Computed values

crystal, symmetry, system, functional, result
ScHfPt2, #225, -, DFT (r2SCAN), ρ_calc 14.15 g cm⁻³; energy relative to the most stable decomposition products 113 meV per atom; atomisation energy per atom 6.60 eV per atom; D(EF) 0.75 per eV per atom
Ta5O11Cl2, Amm2, "scheme: MBD-FI, parts: layers", HSE06+MBD-FI (on r²SCAN+D4's structures), HSE06+MBD-FI exfoliation energy 8.5 meV/Å^2
Li3InSe2Cl2, #115, Li vacancy, "the study of a defect (r²SCAN+rVV10, against HSE06's band edges)", ΔHf of the defect at EF = E_VBM + Eg/2 in its most favorable growth limit 0.53 eV
Li3FeAl2O6, #33, -, r²SCAN+U, net magnetization 0.00 μ_B/atom
CsIn2SbSe2, #115, -, r²SCAN+rVV10, ρ_calc 5.28 g cm⁻³; energy relative to the most stable decomposition products 75 meV per atom; atomisation energy per atom 3.14 eV per atom
Gd16Si7O36(AsO4), P1, -, hybrid DFT (HSE06), computed band gap 2.29 eV
CaMg14CoO16, #47, -, r²SCAN+U, ρ_calc 3.74 g cm⁻³; energy relative to the most stable decomposition products 37 meV per atom
MnAlAs2, #156, -, DFT (r2SCAN), net magnetization 1.00 μ_B/atom
YCu3O6, I41/a, -, HSEsol, net magnetization 0.00 μ_B/atom
MoCoIr2, Cmcm, (001) surface, RPBE, ΔE_H (RPBE) -0.48 eV; energy of adsorption of OH (GGA-RPBE) -0.32 eV; ΔE(*H) − ΔE(*OH) (GGA-RPBE) -0.15 eV
MgNb2O4, #60, -, hybrid DFT (HSE06), computed Eg^dir 2.36 eV; bandgap calculated with spin–orbit coupling (SOC) 2.22 eV
Be2GeSi7O18, #1, -, HSEsol, computed Eg^dir 7.15 eV; ρ_calc 2.87 g cm⁻³; energy relative to the most stable decomposition products 34 meV per atom
Mg2RhGa, Fm-3m, -, DFT (r2SCAN), computed band gap 0.00 eV
Ni5RuPt4, #65, -, DFT (r2SCAN), max. atomic moment 1.77 μB; μ0M 0.72 T; magnitude of the spin polarisation P at the Fermi energy 61 %; energy advantage of parallel spin alignment over the best alternative arrangement 24 meV per magnetic atom
GdCuHg30Se8S24, #8, -, hybrid DFT (HSE06), computed band gap 0.42 eV
Ga5Al3GeO14, #1, (01-1) facet, DFT (PBEsol), surface energy σ 0.99 J/m^2
MgTi3C2N2, R-3m, -, DFT (r2SCAN), ρ_calc 4.58 g cm⁻³; energy relative to the most stable decomposition products 33 meV per atom; atomisation energy per atom 6.32 eV per atom; D(EF) 0.12 per eV per atom
Hf3Os4Sn, Im-3m, -, DFT (r2SCAN), formation energy from the elements -0.55 eV per atom
In3Te2Se, #12, -, DFT (r2SCAN), formation energy from the elements -0.53 eV per atom
MgSb2, #71, (103) facet, r²SCAN+rVV10, surface energy σ 0.42 J/m^2
Li2CdSiSe4, #113, -, evGW0, computed band gap 3.78 eV
Mg2MnN2, I4/mmm, (110) surface, r²SCAN+rVV10, surface energy σ 0.90 J/m^2
CsSbSe2, P-1, -, an optimally tuned hybrid with spin-orbit coupling, computed band gap 2.74 eV
schafarzikite-type MgSb2O4, -, -, hybrid DFT (HSE06), V/N 15.5 Å³ per atom